First-principles data

According to r2SCAN with HSE06 band edges, a Pt-for-Al substitution in corundum (Al2O3) (remark: spin-orbit coupling matters here, and is left out; less sure for a partly filled d or f shell; the carriers may be the host's own; a charge may not be stable; the host's gap may be too narrow) has a (+2/+1) CTL above the VBM of 0.56 eV and a (+2/+1) CTL below the CBM of 7.55 eV. At the transition-state theory on ωB97M-V//r2SCAN+rVV10 level, the reaction HfCl4 → HfCl3* + Cl* (dissociative adsorption) on InAs(110) surface, no adsorbates or surface termination groups (1.57 nm² surface cell) (remark: r2SCAN+rVV10 missed its lab check on barriers) shows a log k (base 10, s⁻¹) referenced to the adsorbed state, T = 100 °C of 5.4, a log k (base 10, s⁻¹) referenced to the adsorbed state, T = 200 °C of 7.0, a log k (base 10, s⁻¹) referenced to the adsorbed state, T = 300 °C of 8.0 and a log k (base 10, s⁻¹) referenced to the adsorbed state, T = 400 °C of 8.7. According to PBEsol, P randomly substituted for Ru in Ru (P6_3/mmc, #194) (12.0 defects per 100 lattice sites) has a typical nearest-neighbour P–P separation of 3.04 angstrom, a typical distance d(P–Ru) to the closest Ru atom of 2.38 angstrom and a typical nearest-neighbour Ru–Ru separation of 2.58 angstrom. According to PBE0-D3(BJ)//ωB97X-D3(BJ), the gas-phase dissociative electron attachment e⁻ + BH(NMe3) → B(NMe3) + H⁻ (remark: not checked against measurements; a ground state's spin is unsure) has a thermodynamic threshold (T = 0 K) of 2.88 eV.